Σ9 (11 11 1̄)/(1̄1̄1) asymmetrical [11̄0] tilt grain boundary in fcc iridium by r²SCAN -> smallest distance between two Ir atoms 2.38 Å